- hexagonal CsSnBi (space group P63mc, no. 186): r2SCAN + SOC energy separation of the spin-split valence bands 190 meV, spin splitting of the conduction band 37 meV, SOC-induced spin-splitting parameter α (conduction band) 0.22 eV Å
- cubic Li6NBr3 (space group Fm-3m, no. 225): r2SCAN + SOC energy separation of the spin-split valence bands 0.00 meV, VB spin-splitting coefficient α 0.00 eV Å, spin splitting of the conduction band 0.00 meV, SOC-induced spin-splitting parameter α (conduction band) 0.00 eV Å
- orthorhombic Al2Sn2S5 (space group Pna21, no. 33): r2SCAN + SOC energy separation of the spin-split valence bands 1 meV, spin splitting of the conduction band 38 meV
- orthorhombic GeSF2 (space group Pnna, no. 52): r2SCAN + SOC energy separation of the spin-split valence bands 0.00 meV, VB spin-splitting coefficient α 0.00 eV Å, spin splitting of the conduction band 0.00 meV, SOC-induced spin-splitting parameter α (conduction band) 0.00 eV Å
- rhombohedral GaSiSe (space group R-3m, no. 166): r2SCAN + SOC energy separation of the spin-split valence bands 0.00 meV, VB spin-splitting coefficient α 0.00 eV Å, spin splitting of the conduction band 0.00 meV, SOC-induced spin-splitting parameter α (conduction band) 0.00 eV Å
- orthorhombic Sr2ZnF6 (space group Cmce, no. 64): r2SCAN + SOC energy separation of the spin-split valence bands 0.00 meV, VB spin-splitting coefficient α 0.00 eV Å, spin splitting of the conduction band 0.00 meV, SOC-induced spin-splitting parameter α (conduction band) 0.00 eV Å
- monoclinic C3H14N2O11S2U (space group P2/c, no. 13): r2SCAN + SOC energy separation of the spin-split valence bands 0.00 meV, VB spin-splitting coefficient α 0.00 eV Å, spin splitting of the conduction band 0.00 meV, SOC-induced spin-splitting parameter α (conduction band) 0.00 eV Å
- monoclinic BaAlH4I (space group C2/m, no. 12): r2SCAN + SOC energy separation of the spin-split valence bands 0.00 meV, VB spin-splitting coefficient α 0.00 eV Å, spin splitting of the conduction band 0.00 meV, SOC-induced spin-splitting parameter α (conduction band) 0.00 eV Å
- tetragonal BaSrHfS4 (space group I4mm, no. 107): r2SCAN + SOC energy separation of the spin-split valence bands 0.00 meV, spin splitting of the conduction band 0.00 meV
- orthorhombic Na3NbS4 (space group Fdd2, no. 43): r2SCAN + SOC energy separation of the spin-split valence bands 2 meV, spin splitting of the conduction band 0.00 meV
- K2HgCdBr6 (space group R3): r2SCAN + SOC energy separation of the spin-split valence bands 0.00 meV, VB spin-splitting coefficient α 0.09 eV Å, spin splitting of the conduction band 0.00 meV
- triclinic C8H7N3O3S (space group P-1, no. 2): r2SCAN + SOC energy separation of the spin-split valence bands 0.00 meV, VB spin-splitting coefficient α 0.00 eV Å, spin splitting of the conduction band 0.00 meV, SOC-induced spin-splitting parameter α (conduction band) 0.00 eV Å